Computed values

Q: What does r2SCAN meta-GGA give for HfZrTi2Ni4Si4 [Cm]?
A: The shortest Zr–neighbor distance in the first coordination shell is 2.698 Å and the maximum distance from Zr to its first-shell neighbors is 3.390 Å.